ωB97X-D3(BJ) gives the reactant complex of the gas-phase ligand exchange Hf(CH3)3I + Al(CH3)3 → Hf(CH3)4 + Al(CH3)2I (singlet) an aluminum–iodine distance for the bond that the reaction forms of 4.70 Å and an Al-I MBO (bond formed on reaction) of 0.00.